DFT results

When Y2BiSe (yttrium bismuth selenide) [R-3m] is calculated with r2SCAN+rVV10 (remark: metallic, and in good metals electrons carry most of the heat), the Pugh ratio (K/G) is 1.67, the P-wave velocity VP is 4.25 km s⁻¹, the transverse speed of sound is 2.45 km s⁻¹, the average sound velocity is 2.72 km s⁻¹, the Debye temperature θD is 269 K and the minimum lattice thermal conductivity κ_min is 0.56 W m⁻¹ K⁻¹.
We ran r2SCAN on sinoite (disilicon dinitride oxide) and found that its Pugh ratio (K/G) is 1.33, its P-wave velocity VP is 9.84 km s⁻¹, its transverse speed of sound is 6.03 km s⁻¹, its average sound velocity is 6.65 km s⁻¹, its Debye temperature θD is 868 K and its minimum lattice thermal conductivity κ_min is 2.3 W m⁻¹ K⁻¹.
We ran r2SCAN+U on holmium chromite [Pnma] and found that its Pugh ratio (K/G) is 1.97, its P-wave velocity VP is 6.62 km s⁻¹, its transverse speed of sound is 3.64 km s⁻¹, its average sound velocity is 4.06 km s⁻¹, its Debye temperature θD is 547 K and its minimum lattice thermal conductivity κ_min is 1.6 W m⁻¹ K⁻¹.
We ran r2SCAN+rVV10 on MnFeS2 (manganese iron sulfide) [P-4m2] and found that its Pugh ratio (K/G) is 1.47, its P-wave velocity VP is 3.79 km s⁻¹, its transverse speed of sound is 2.27 km s⁻¹, its average sound velocity is 2.51 km s⁻¹, its Debye temperature θD is 280 K and its minimum lattice thermal conductivity κ_min is 0.65 W m⁻¹ K⁻¹.
When Ca2RhZn6 [P-3m1] is calculated with r2SCAN (remark: metallic, and in good metals electrons carry most of the heat), the Pugh ratio (K/G) is 2.78, the P-wave velocity VP is 4.20 km s⁻¹, the transverse speed of sound is 2.07 km s⁻¹, the average sound velocity is 2.33 km s⁻¹, the Debye temperature θD is 265 K and the minimum lattice thermal conductivity κ_min is 0.68 W m⁻¹ K⁻¹.
We ran r2SCAN on Ca2Ru2Ge2C [C2/m] (remark: metallic, and in good metals electrons carry most of the heat) and found that its Pugh ratio (K/G) is 1.66, its P-wave velocity VP is 5.26 km s⁻¹, its transverse speed of sound is 3.04 km s⁻¹, its average sound velocity is 3.38 km s⁻¹, its Debye temperature θD is 383 K and its minimum lattice thermal conductivity κ_min is 0.92 W m⁻¹ K⁻¹.
When C14H8Ag2N8 [P-1] is calculated with r2SCAN+rVV10, the Pugh ratio (K/G) is 2.75, the P-wave velocity VP is 3.76 km s⁻¹, the transverse speed of sound is 1.86 km s⁻¹, the average sound velocity is 2.09 km s⁻¹, the Debye temperature θD is 281 K and the minimum lattice thermal conductivity κ_min is 0.85 W m⁻¹ K⁻¹.
We ran r2SCAN+rVV10 on CdI2-type GeI2 [P-3m1] and found that its Pugh ratio (K/G) is 1.72, its P-wave velocity VP is 2.52 km s⁻¹, its transverse speed of sound is 1.44 km s⁻¹, its average sound velocity is 1.60 km s⁻¹, its Debye temperature θD is 145 K and its minimum lattice thermal conductivity κ_min is 0.28 W m⁻¹ K⁻¹.
When GeSi7O16 [P3_121] is calculated with r2SCAN, the Pugh ratio (K/G) is 0.99, the P-wave velocity VP is 5.76 km s⁻¹, the transverse speed of sound is 3.79 km s⁻¹, the average sound velocity is 4.15 km s⁻¹, the Debye temperature θD is 529 K and the minimum lattice thermal conductivity κ_min is 1.4 W m⁻¹ K⁻¹.
When LiCaN (lithium calcium nitride) [Pnma] is calculated with r2SCAN, the Pugh ratio (K/G) is 1.74, the P-wave velocity VP is 7.46 km s⁻¹, the transverse speed of sound is 4.26 km s⁻¹, the average sound velocity is 4.73 km s⁻¹, the Debye temperature θD is 583 K and the minimum lattice thermal conductivity κ_min is 1.5 W m⁻¹ K⁻¹.
When MgZrZnGa [Pmmm] is calculated with r2SCAN (remark: metallic, and in good metals electrons carry most of the heat), the Pugh ratio (K/G) is 1.45, the P-wave velocity VP is 5.48 km s⁻¹, the transverse speed of sound is 3.29 km s⁻¹, the average sound velocity is 3.64 km s⁻¹, the Debye temperature θD is 415 K and the minimum lattice thermal conductivity κ_min is 0.99 W m⁻¹ K⁻¹.
When sodium hexanitrorhodate(III) [R-3m] is calculated with r2SCAN, the Pugh ratio (K/G) is 2.07, the P-wave velocity VP is 4.69 km s⁻¹, the transverse speed of sound is 2.54 km s⁻¹, the average sound velocity is 2.84 km s⁻¹, the Debye temperature θD is 367 K and the minimum lattice thermal conductivity κ_min is 1.0 W m⁻¹ K⁻¹.
We ran r2SCAN+U on Ni2MnTi3(PO4)6 [R3] and found that its Pugh ratio (K/G) is 2.28, its P-wave velocity VP is 7.91 km s⁻¹, its transverse speed of sound is 4.16 km s⁻¹, its average sound velocity is 4.65 km s⁻¹, its Debye temperature θD is 604 K and its minimum lattice thermal conductivity κ_min is 1.7 W m⁻¹ K⁻¹.
We ran r2SCAN+U on BaMo2(P2O7)2 [C2/c] and found that its Pugh ratio (K/G) is 1.43, its P-wave velocity VP is 5.44 km s⁻¹, its transverse speed of sound is 3.27 km s⁻¹, its average sound velocity is 3.62 km s⁻¹, its Debye temperature θD is 455 K and its minimum lattice thermal conductivity κ_min is 1.2 W m⁻¹ K⁻¹.
When HfNbIr2 intermetallic [P4/mmm] is calculated with r2SCAN (remark: metallic, and in good metals electrons carry most of the heat), the Pugh ratio (K/G) is 2.85, the P-wave velocity VP is 4.69 km s⁻¹, the transverse speed of sound is 2.30 km s⁻¹, the average sound velocity is 2.58 km s⁻¹, the Debye temperature θD is 301 K and the minimum lattice thermal conductivity κ_min is 0.80 W m⁻¹ K⁻¹.
We ran r2SCAN on Mg2RhPt intermetallic [P4/mmm] (remark: metallic, and in good metals electrons carry most of the heat) and found that its Pugh ratio (K/G) is 2.21, its P-wave velocity VP is 4.70 km s⁻¹, its transverse speed of sound is 2.50 km s⁻¹, its average sound velocity is 2.79 km s⁻¹, its Debye temperature θD is 337 K and its minimum lattice thermal conductivity κ_min is 0.89 W m⁻¹ K⁻¹.
We ran r2SCAN on Pt3Bi2S2 [I213] (remark: metallic, and in good metals electrons carry most of the heat) and found that its Pugh ratio (K/G) is 6.74, its P-wave velocity VP is 2.91 km s⁻¹, its transverse speed of sound is 1.02 km s⁻¹, its average sound velocity is 1.16 km s⁻¹, its Debye temperature θD is 124 K and its minimum lattice thermal conductivity κ_min is 0.35 W m⁻¹ K⁻¹.
We ran r2SCAN+U on Ca2MnZrO6 (calcium manganese zirconium oxide) [P2_1/c] and found that its Pugh ratio (K/G) is 1.78, its P-wave velocity VP is 8.27 km s⁻¹, its transverse speed of sound is 4.69 km s⁻¹, its average sound velocity is 5.21 km s⁻¹, its Debye temperature θD is 686 K and its minimum lattice thermal conductivity κ_min is 1.9 W m⁻¹ K⁻¹.
We ran r2SCAN on Ba8RhPd3 intermetallic [C222] (remark: metallic, and in good metals electrons carry most of the heat) and found that its Pugh ratio (K/G) is 1.90, its P-wave velocity VP is 2.33 km s⁻¹, its transverse speed of sound is 1.29 km s⁻¹, its average sound velocity is 1.44 km s⁻¹, its Debye temperature θD is 121 K and its minimum lattice thermal conductivity κ_min is 0.22 W m⁻¹ K⁻¹.
We ran r2SCAN on BaCaGaGe (barium calcium gallium germanide) [Amm2] (remark: metallic, and in good metals electrons carry most of the heat) and found that its Pugh ratio (K/G) is 1.40, its P-wave velocity VP is 3.79 km s⁻¹, its transverse speed of sound is 2.29 km s⁻¹, its average sound velocity is 2.53 km s⁻¹, its Debye temperature θD is 241 K and its minimum lattice thermal conductivity κ_min is 0.47 W m⁻¹ K⁻¹.
We ran r2SCAN+rVV10 on C18H16N2 [P-1] and found that its Pugh ratio (K/G) is 1.88, its P-wave velocity VP is 4.09 km s⁻¹, its transverse speed of sound is 2.28 km s⁻¹, its average sound velocity is 2.54 km s⁻¹, its Debye temperature θD is 368 K and its minimum lattice thermal conductivity κ_min is 1.1 W m⁻¹ K⁻¹.
When ZrNi2Zn20 [Fd-3m] is calculated with r2SCAN (remark: metallic, and in good metals electrons carry most of the heat), the Pugh ratio (K/G) is 1.98, the P-wave velocity VP is 4.91 km s⁻¹, the transverse speed of sound is 2.70 km s⁻¹, the average sound velocity is 3.01 km s⁻¹, the Debye temperature θD is 372 K and the minimum lattice thermal conductivity κ_min is 0.99 W m⁻¹ K⁻¹.
We ran r2SCAN on SrRhAl2 [Cmcm] (remark: metallic, and in good metals electrons carry most of the heat) and found that its Pugh ratio (K/G) is 1.63, its P-wave velocity VP is 4.86 km s⁻¹, its transverse speed of sound is 2.82 km s⁻¹, its average sound velocity is 3.13 km s⁻¹, its Debye temperature θD is 332 K and its minimum lattice thermal conductivity κ_min is 0.74 W m⁻¹ K⁻¹.
We ran r2SCAN on Ni3Pd3Pt intermetallic [R-3] (remark: metallic, and in good metals electrons carry most of the heat) and found that its Pugh ratio (K/G) is 2.95, its P-wave velocity VP is 4.76 km s⁻¹, its transverse speed of sound is 2.30 km s⁻¹, its average sound velocity is 2.58 km s⁻¹, its Debye temperature θD is 324 K and its minimum lattice thermal conductivity κ_min is 0.93 W m⁻¹ K⁻¹.